Computed values

RPBE run on YCoSi2 in Cmcm (remark: not checked against measurements) finished: (ħω_p,a)² = 22.7 eV², ħ²ω_p² (Drude, E ∥ b) = 7.46 eV², squared Drude plasma frequency (ħω_p)² along c = 30.8 eV²